Formula & Case & Theory & Hf Hirshfeld charge (product) [e] & Partial charge on the reaction-site silicon of the product (Hirshfeld) [e] \\
\hline
the gas-phase reaction Hf(CH3O)(MeCp)2(CH3) + cyclo[OSiH2OSiH2] → Hf(OSiH2OSiH2(cyclo[C(CH3)CHCHCHCH]))(CH3O)(MeCp)(CH3) & second reactant: a molecular model of a siloxane ring of two Si; surface modeled: silica & ωB97X-D3(BJ) & 0.69 & 0.40 \\